Simulation summary

## Zr₃Zn₄Si₂ [P6̄2m]
HSE06 results
density of electronic states g(E) within roughly 0.2 eV on either side of the Fermi level: 0.512 states/eV per atom
polycrystalline shear modulus in the Voigt-Reuss-Hill approximation: 46.32 GPa
E_VRH: 123.4 GPa
single-crystal elastic constant C11: 147.8 GPa
single-crystal elastic constant C12: 97.63 GPa
single-crystal elastic constant C13: 111.7 GPa